{"formula": "BaAuAs (barium gold arsenide)", "sg": "P-6m2", "xc": "HSE06", "lowest zone-center optical phonon frequency (negative if imaginary) [cm⁻¹]": 73.69}
{"formula": "NaIrF6", "sg": "R-3m", "xc": "GGA-PBEsol", "lowest zone-center optical phonon frequency (negative if imaginary) [cm⁻¹]": -61.72}